Ti2RhN [R-3m], substitutional P impurity at the N site, sublattice concentration 1/7; r²SCAN+SOC (remark: doubtful: it includes the strain energy of another functional's geometry); substitutional energy: 3.5 eV
Sc8BiSb5 [I-4], substitutional Sn impurity at the Sb site (site 1 of 2), sublattice concentration 1/10; r2SCAN; substitutional energy: 0.6 eV